Computed values

Task: estimate the r²SCAN+rVV10 result for an isolated Zn adatom on clean β-Si$_3$N$_4$(0001) (remark: the adatom is metastable, as it's lower once it enters or rearranges the surface; it lies within the top layers, so is no ordinary adatom; relaxed in another spin state, of nearly the same energy; the surface is metastable, as it has a lower form).
Answer: distance to the nearest N atom (at its lowest site) 2.01 Å, height above the clean surface's outermost atom (at its lowest site) -0.15 Å, Bader charge (at its lowest site) 1.10 e and magnitude of its Hirshfeld spin moment (at its lowest site) 0.06 μB

Task: estimate the r²SCAN+rVV10 result for Fe/TiN(111) (single adatom, 1 ML NH adsorbed at next-layer N sites) (remark: an idealized termination).
Answer: distance to the nearest N atom (at its lowest site) 1.91 Å, height above the clean surface's outermost atom (at its lowest site) -0.14 Å, Bader charge (at its lowest site) 0.89 e and magnitude of its Hirshfeld spin moment (at its lowest site) 3.03 μB

Task: estimate the rev-vdW-DF2 result for a single Ge adatom on bare tetragonal W2N(001), of the β-Mo2N type (remark: the surface is metastable, as it has a lower form).
Answer: distance to the nearest N atom (at the easiest hop's saddle) 2.23 Å, height above the clean surface's outermost atom (at the easiest hop's saddle) 1.75 Å, Bader charge (at the easiest hop's saddle) 0.02 e and magnitude of its Hirshfeld spin moment (at the easiest hop's saddle) 0.00 μB